DFT results

- chalcopyrite ZnSiAs2 (I-42d): HSE06 with spin-orbit coupling where it matters, averaged at 300 K, over all directions HSE06 mean hole effective mass m_h* 0.37 m_0
- MgGa2SiN4 (I-42m): HSE06 with spin-orbit coupling where it matters, averaged at 300 K, over all directions HSE06 mean hole effective mass m_h* 1.17 m_0